Simulation summary

We ran r²SCAN on an H atom (neighbours Zn at 1.73 Å (which has 3 O), In at 1.92 Å (5 O); nearest O at 2.78 and 2.79 Å) at interstitial H (charge -1; as H on metal; nearest metals Zn at 1.7 Å, In at 1.9 Å, Zn at 2.9 Å, Zn at 3.3 Å and Zn at 3.4 Å) in amorphous In-Zn oxide (In:Zn = 1:1) (remark: such values missed their lab check, which had only other elements; a learned potential made the glass; usually not the lowest form at this charge; includes a lasting rearrangement of the glass) and found that its ²H C_Q is 0.055 MHz and its η (EFG) is 0.26.
We ran HSE06 on r2SCAN geometries on an H atom (neighbours Ga at 1.66 Å (which has 4 O), Ga at 1.76 Å (4 O); nearest O at 2.27 and 2.28 Å) at interstitial H (charge -1; as H on metal; nearest metals Ga at 1.7 Å, Ga at 1.8 Å, Ga at 2.6 Å, Zn at 2.7 Å and In at 3.1 Å) in amorphous In-Ga-Zn-O (In:Ga:Zn = 1:4:1) (remark: such values missed their lab check, which had only other elements; a learned potential made the glass; usually not the lowest form at this charge) and found that its ²H C_Q is 0.097 MHz and its η (EFG) is 0.07.
We ran r²SCAN on an H atom (neighbours In at 2.07 Å (which has 5 O), In at 2.12 Å (4 O), In at 2.14 Å (4 O); nearest O at 2.73 and 2.73 Å) at an O vacancy holding two H (charge +2; as one H on metal and a hydroxyl; the missing O was bonded to 3 In; nearest metals In at 2.1 Å, In at 2.1 Å, In at 2.2 Å, In at 3.0 Å and In at 3.5 Å) in amorphous In-Ga-Zn-O (In:Ga:Zn = 4:1:1) (remark: such values missed their lab check, which had only other elements; a learned potential made the glass; the structure isn't a minimum in HSE06) and found that its ²H C_Q is -0.027 MHz and its η (EFG) is 0.66.
We ran HSE06 on r2SCAN geometries on an H atom (neighbours Zn at 1.56 Å (which has 3 O), Zn at 1.93 Å (4 O), Zn at 2.07 Å (3 O); nearest O at 2.34 and 2.68 Å) at an O vacancy holding one H (charge -1; as H on metal; the missing O was bonded to 1 In and 3 Zn; nearest metals Zn at 1.6 Å, Zn at 1.9 Å, In at 2.1 Å, Zn at 2.5 Å and Zn at 3.1 Å) in amorphous In-Zn mixed oxide with a molar In-to-Zn ratio of 1:5 (remark: such values missed their lab check, which had only other elements; a learned potential made the glass; it may ionize in a larger cell; metals trap two of the electrons, and in HSE06 such forms are almost never as stable as charge +1) and found that its ²H C_Q is 0.066 MHz and its η (EFG) is 0.40.